## Bi8Te3 (R-3m), -3% uniaxial strain along [0001]
HSE06+D3(BJ) results
theoretical band gap: 0.0 eV

## NpGa₃ (P4/mmm)
HSEsol results
remark: not the ground state
theoretical band gap: 0.0 eV

## MgLi₂SiS₄ (I4̄2m)
DFT-r2SCAN results
theoretical band gap: 3.7 eV

## HfZr2O (C2), at 6 GPa
DFT-PBEsol results
theoretical band gap: 0.0 eV